* rhombohedral LaAlO₃ (space group #167), Ca-on-La substitution, most stable geometry for each charge state: HSE06 (remark: not checked against measurements) transition level above valence band (0/-1) 0.27 eV
* reaction CH₃OH* → CH₃O* + H* on Ru(0001) precovered with 1.3 DMPD per nm², 1.59 nm² cell, dmpd: 2,4-dimethylpentadienyl: harmonic transition-state theory on optB88-vdW//rev-vdW-DF2 (remark: the same calculation in rev-vdW-DF2 missed its lab check on clean surfaces' barriers) log10 of the forward rate constant in s⁻¹ (200 °C) 9.4, log10 of the forward rate constant in s⁻¹ (300 °C) 10.0, log10 of the forward rate constant in s⁻¹ (400 °C) 10.4, log10 of the backward rate constant in s⁻¹ (300 °C, per site at unit coverages) 4.5
* vitreous Zr₂Al₂O₇, one Kr atom, at rest in the lowest-energy site of one cell, centered 2.19 Å from the nearest atom of the pristine glass, shortest contact Kr–O 2.61 Å: r2SCAN+rVV10 (remark: a learned potential made the glass; bonds of the glass change) Bader charge of Kr 0.00 e, largest displacement of an atom of the glass 0.84 Å, strain energy of the glass 0.71 eV
* YSi (space group #63), randomly located silicon vacancy defects (V_Si), 6.2 per 100 lattice sites, i.e. 12% of the Si sublattice, ferromagnetic initialization: r2SCAN on PBEsol geometries (remark: this functional tends to overestimate metals' moments; relaxed without spin) mean size of an atom's magnetic moment 0.04 μB, largest size of an atom's magnetic moment 0.41 μB
* zircon-type ZrSiO₄, vacancy–N complex (V(O)–N(O)), charge 0, spin 1/2, about Cs symmetry, nucleus: Zr with 1 N at 2.11 Å and 7 O at 2.14 to 2.34 Å, 3.55 Å from the atom with the most spin: PBEsol on HSE06 geometries (remark: this charge is never the stable one; the isotropic part is numerically unsure by about 3 MHz; the isotropic part lacks core polarization) isotropic ⁹¹Zr hyperfine coupling a -40.8 MHz
* [Al(CH₃CH(CH₂)CH₃)2(acac)](ad) → [Al(CH₃CH(CH₂)CH₃)(acac)](ad) + CH₃CH(CH₂)CH₃(ad) on RuAl(110) (Al/Ru termination), acac: acetylacetonate: RPBE//rev-vdW-DF2 (remark: the reactant is unbound in this method, so this means little) activation barrier from the adsorbed reactant 0.57 eV
* pristine (100)-oriented Si₀.₅Ge₀.₅ surface with p(2×2)-ordered asymmetric dimers, one impact of a neutral 15 eV Ar atom, 0 K slab, normal-incidence trajectory whose line lies 0.80 Å from one Ge at the top and 1.81 Å from another Ge 1.5 Å under the top: r2SCAN molecular dynamics (remark: one trajectory, not a mean) kinetic energy of the atoms that stay (at the run's end, after 547 fs) 2.66 eV, gain in potential energy (at the run's end, after 547 fs) 5.19 eV, energy carried off by the damping that stands for the surrounding solid (at the run's end, after 547 fs) 3.77 eV
* O_i in a-In-Ga-O (In:Ga = 1:1), at a site where it rests at charge 0 as a peroxide ion, with O bonded to Ga at 1.89 Å, In at 2.21 Å, and O bonded to In at 2.15 Å, Ga at 2.27 Å, In at 2.37 Å: HSE06 (remark: a learned potential made the glass; not checked against measurements, and a related check on crystals missed; a single hole may be bound too weakly; one site in one model) effective correlation energy U -0.11 eV
* zinc-blende GaP (space group #216), H–N complex (Hᵢ–N(P)), charge -1, C2v symmetry, local vibrational mode: the 3rd highest of 6, a bend or wag of H across its bonds to Ga and Ga: PBEsol at r2SCAN's lattice (remark: the cell may be too small) harmonic wavenumber (64-site cell, one k-point) 747 cm-1
* gaseous Nb(SiMe3)Cl4, name: tetrachloro(trimethylsilyl)niobium: binary-encounter-Bethe (BEB) theory on G0W0 levels//ωB97X-D3(BJ) (remark: not checked against measurements) peak total electron-impact ionization cross section 31.9 Å², electron energy at the peak of the ionization cross section 68 eV
* Ga-Zn-O in the amorphous phase (Ga:Zn at. ratio 1:1), O atom (bonded to 3 Ga and 1 Zn; to 2 Ga and 1 Zn without the defect; 2.92 Å from the defect) at an O vacancy (charge +2; the missing O was bonded to 2 Ga and 1 Zn; nearest metals Zn at 2.0 Å, Ga at 2.2 Å, Ga at 2.9 Å, Zn at 3.3 Å and Ga at 3.5 Å): r²SCAN (remark: such values missed their lab check; a learned potential made the glass) quadrupole coupling C_Q of ¹⁷O 2.48 MHz, field-gradient asymmetry η 0.88
* (0001) surface of β-Si₃N₄ bearing 6.0 NH₂ and 6.0 NH per square nanometer, band of the antisymmetric N-H stretch of hydrogen-bonded NH2 bonded to Hf and Si (one mode per cell) at the reacting site after the step N-HfCl3* + N2H4 → N-HfCl2(NHNH2)* + HCl (earlier: HfCl4 binds at N-H and loses Cl as HCl), 1.5 nm² per periodic cell: rev-vdW-DF2 (remark: the product may have lower forms) mean length of the stretching bonds 1.027 Å